1. Ga4As3Sb (space group I-42m, #121), substitutional Si on the Ga site (Si_Ga), 1 in 20: r²SCAN (remark: doubtful) substitutional energy 1.59 eV
2. WMoS3Se (space group Pmn21, #31), 2D form, 3 layers: LDA (remark: doubtful) ionization potential (IP) 5.89 eV
3. Sc2PdGa3 (space group P63/mmc), neutral Sc vacancy, 36-atom cell, from the pure elements: r²SCAN E_f 1.76 eV
4. CuAl2-type Ta2Ni (space group I4/mcm), (100) surface, 6.2 Å film: PBEsol surface energy 3.10 J m⁻²